Q: What does DFT-HSE06 give for complex of one oxygen vacancy and 2 hydrogen atoms near the a-Al2O3/a-InGaZnO4 interface (d_int = 1.4 Å (in a-Al2O3, from interface #2)) (remark: one site in one model; a nearby site is lower; a lower state of another sort isn't counted; a lower structure may be missing; not checked against measurements)?
A: The H binding energy, positive when bound, referenced to 2 separate H_i 5.2 Å into a-Al2O3, EF at the CBM of a-InGaZnO4 is 0.08 eV.